Simulation summary

rutile CrO2 in P42/mnm was studied in r²SCAN, where its theoretical band gap of the insulating spin channel equals 2.49 eV. Within r²SCAN, CaCu3Co4O12 in Im-3 is found to have a theoretical band gap of the insulating spin channel of 0.43 eV.